r2SCAN+SOC gives Zr₂InB₂ (zirconium indium boride) (Cmmm) an energy of formation of -0.75 eV per atom.

r2SCAN+SOC predicts that RhPt₅ intermetallic (C2/m) has an energy of formation of 0.00 eV per atom.